DFT results

A Ga atom (bonded to 4 O; 3.69 Å from the defect) at interstitial H (charge +1; as a hydroxyl; nearest metals Ga at 2.4 Å, Ga at 2.5 Å, Ga at 2.9 Å, Ga at 3.1 Å and Zn at 3.3 Å) in amorphous oxide of Ga and Zn in the atomic ratio 5:1 was studied in r2SCAN (remark: such values missed their lab check; a learned potential made the glass), where its ⁷¹Ga quadrupole coupling C_Q (eQV_zz/h) equals -19.0 MHz and its η (EFG) equals 0.65.
Vacancy-assisted titanium migration in Pd2Si in P-62m, #189 (replacing palladium, with a palladium-site vacancy as its partner) was studied in optB86b-vdW on r²SCAN geometries (remark: not checked against measurements), where its binding energy of the solute–vacancy pair (positive values mean binding) equals 0.14 eV.
The reaction SiH3(g) + H* → SiH4(g) (abstraction by a radical) at a surface C atom on H-terminated diamond(111) (A = 0.88 nm² per surface cell) was studied in r²SCAN+rVV10 (remark: not checked against measurements), where its adsorption energy before reaction, E(adsorbed) − E(separated) equals -0.18 eV, its energy of reaction between isolated reactants and isolated products equals 0.40 eV, its reaction energy from separated reactants to adsorbed products, before desorption equals 0.24 eV and its energy of desorption of the gaseous product equals 0.16 eV.
The removal of one surface atom as GeF4(g) on initially bare rutile GeO2(110), after replacing 3.7 O per nm² by 2 F each (1.07 nm² cell) was studied in r²SCAN+rVV10 (remark: not checked against measurements; an upper bound; sensitive to the slab's thickness), where its ΔE_rem (minimum over sites found, any ligands supplied by the surface) equals 4.03 eV.